Calculated properties

RPBE//PBE0-D3(BJ) run on the gas-phase reaction Ru2Cl4(CO)6 → 2 RuCl2(CO)3 (remark: not checked against measurements) finished: heat of dissociation at 298 K = 104.9 kJ/mol
r2SCAN run on non-polar orthorhombic (Pbcn) Hf0.5Zr0.5O2 with Al on 3.12% of the cation sites and Ta on 3.12% of the cation sites, stress-free, one quasi-random Hf15Zr15AlTaO64 cell (remark: not checked against measurements) finished: ΔE relative to the polar Pca2_1 phase = 22.2 meV per formula unit
RPBE + transition-state theory with r²SCAN vibrations run on vacant Si site on the Si-terminated (011) facet of IrSi (structure type MnP), ideal cut, lowest-energy termination (remark: the same calculation in r2SCAN missed its lab check on pure metals' adatoms; the perfect crystal would probably distort at 0 K; a lower path may exist; the crystal distorts easily, so it may depend on the cell) finished: log10 D_defect (cm²/s) at 300 °C, ∥ [100] = -21.6
r2SCAN run on cation-codoped polar orthorhombic Hf₀.₅Zr₀.₅O₂ containing La (12.5% of cation sites) and W (6.25% of cation sites), stress-free, one quasi-random Hf13Zr13La4W2O64 cell, single domain, axis 1 the long one and 3 along the polarization as counted from fluorite (remark: not checked against measurements) finished: d33 piezoelectric coefficient = -5.4 pm/V, d31 piezoelectric coefficient = -16.9 pm/V, d32 piezoelectric coefficient = 2.6 pm/V, d15 piezoelectric coefficient = -8.1 pm/V, d24 piezoelectric coefficient = 0.9 pm/V, thin-film piezoelectric coefficient d33,f along c, substrate-clamped = -6.82 pm/V
ωB97X-D3(BJ) run on gaseous GeH2(NH2)⁻, singlet, anion of: amidodihydridogermanium finished: ZPE = 1.036 eV, min. harmonic vib. freq. = 232 cm-1, highest harmonic vibrational frequency = 3593 cm-1
transition-state theory on HSE06-D3(BJ)//r²SCAN+rVV10 run on a-Al₂O₃ with an OH site density of 7.2 sites/nm², benzotriazole adsorbed, 1.11 nm² cell, gas at 10 Pa (remark: not checked against measurements; includes a surface proton's move; one patch of a glass that a learned potential made; the slab has a lower form) finished: log10 θ_mol,eq (fractional, non-reactive) at 250 °C = -0.4
transition-state theory on RPBE//r²SCAN+rVV10 run on otherwise H-saturated Ge(110), reaction PH2C(CH3)3(g) → PHC(CH3)3* + H* (dissociative adsorption) at two bonded surface atoms (bare Ge and bare Ge), 1.36 nm² cell (remark: r2SCAN+rVV10 missed its lab check on barriers) finished: log10 of the rate constant in s⁻¹ from the adsorbed state at 300 °C = 5.5, log10 of the rate constant in s⁻¹ from the adsorbed state at 400 °C = 6.6, log10 of the rate constant in s⁻¹ from the adsorbed state at 500 °C = 7.4
r²SCAN+rVV10 run on (2×1)-reconstructed Si₀.₅Ge₀.₅(100) surface with each dimer atom capped by a single H, band of the umbrella of CH3 bonded to N (mixed with the antisymmetric deformation of CH3 bonded to N; 7 modes per cell) at the reacting site after the step Si-H* + Hf(NMe2)4 → Si-Hf(NMe2)3* + HNMe2, 1.2 nm² cell (remark: one random arrangement of the alloy; the product may have lower forms) finished: intensity-weighted mean harmonic frequency = 1446 cm-1, harmonic band position after H → D exchange = 1094 cm-1
r²SCAN+rVV10 run on clean Rh(111) surface, surface Rh atom (bonded to 9 Rh, and to Cl of the adsorbate; level with the adsorbate-free surface's top heavy atom; one of 6 alike) beside reacted Si2Cl6 (split into 2 × Cl2Si (on Rh) and 2 × Cl (on Rh)), coverage 1.01 per nm² (remark: other products may be lower) finished: length of the shortest rhodium–rhodium bond = 2.65 angstrom, upper end of the Rh–Rh bond-length range = 2.71 angstrom, Rh–Cl bond length to the adsorbate = 2.45 angstrom
rev-vdW-DF2//r²SCAN+rVV10 run on amorphous Si₃N₄ with 4.3 NH₂ and 4.3 NH per 100 Å² of surface, reaction ZrCl4 → ZrCl3* + Cl*, 1.16 nm² cell (remark: not checked against measurements; its edge-sharing tetrahedra may be unusually reactive; one patch of a glass that a learned potential made; other bonds change too; the slab has a lower form) finished: energy of the adsorbed products relative to the separated reactants = -1.79 eV
PBEsol run on C at the coincidence interface of Mo(110) with Al-terminated α-Al2O3(0001), one solute atom per 0.77 nm², matched at 11:4 surface cells, rotated by 7.1°, Al2O3 strained by 2.4% and -3.9% (remark: the same calculation in r2SCAN missed its lab check; an idealized interface, with no sites tried inside the Al2O3; the cell's two interfaces act on each other across the thin layer) finished: free-surface minus interface segregation energy per solute atom (Rice-Wang, negative = embrittling), with the solute on the Mo fracture surface = 0.12 eV
HISS run on C dangling bond with three Si back bonds near the interface of SiO₂ on 4H-SiC{0001} polar faces, 0.8 Å into the 4H-SiC from interface 2, the C face, (000-1), of 4H-SiC against SiO2, total charge +1, reaction: among the atoms of C-H + H on an anion, a step that breaks C-H and C-H and forms H-H (remark: one path at one site in one model; the same calculation in HSE06 missed its lab check) finished: energy of the initial state relative to the neutral dangling bond alone, H2 in the gas and a hole at the valence edge of 4H-SiC = -2.09 eV, energy of the final state relative to the neutral dangling bond alone, H2 in the gas and a hole at the valence edge of 4H-SiC = 0.10 eV
r²SCAN+rVV10 on rescaled rev-vdW-DF2 geometries run on N substituting for one Si atom in the outermost atomic layer of Si-terminated NiSi₂(111), N relaxes off the site (remark: the same calculation in rev-vdW-DF2 missed its lab check on pure metals) finished: reaction energy of N-for-Si substitution by NH₃ gas, with 3/2 H₂(g) and solid Si as by-products = 3.08 eV, E_segr from a like site at 4.6 Å depth to this site (negative if exothermic) = -0.24 eV
r2SCAN run on wurtzite aluminum nitride, point defect C_N, net spin 0 μB at charge +3 and 1 μB at charge +2 (remark: one charge is never the lowest (negative U); the spin is unsure; one charge would lose its carrier to a band; such barriers missed their lab check, and real ones can be far lower) finished: classical thermal barrier for hole capture from the 1D configuration-coordinate model, starting charge state +2 = 0.43 eV, Marcus-theory energy barrier to hole capture, initial charge +2 = 0.40 eV
r2SCAN run on amorphous HfO2 with 6.7 OH per nm², then modified (OH replaced by Cl: 0.8 per nm²), recoil ejection of Cl from the surface, kick along the outward normal to the Cl atom, which has 1 Cl-Hf bond to the surface and is outermost, 1.19 nm² cell at 0 K (remark: a learned potential made the glass) finished: bond length d_Cl–Hf to the substrate before the impulse = 2.50 angstrom, pre-recoil Bader charge QB of the Cl that receives the kick = -0.72 e, mean Bader charge on the bonded Hf neighbors before the kick = 2.61 e
ωB97X-D3(BJ) run on gaseous MoCl3(OiPr), name: trichloro(isopropoxo)molybdenum finished: ZPE = 2.798 eV